Computed values

crystal & system & functional & remark & binding energy of the W 4f7/2 photoemission line (zero at the Fermi level, calibrated using one measured line) [eV] & W 4f7/2 core-level shift with respect to the substrate line [eV] \\
\hline
pristine W(110) & surface W atom (bonded to 10 W, and to C of the adsorbate; 0.1 Å above the adsorbate-free surface's top heavy atom; one of 2 alike) beside intact adsorbed CoCp(CO)2, coverage 0.88 per nm² & RPBE ΔSCF on r2SCAN+rVV10 geometries & its lab check passed, but had no case like this; at best metastable, as a reacted form is lower & 31.37 & -0.03 \\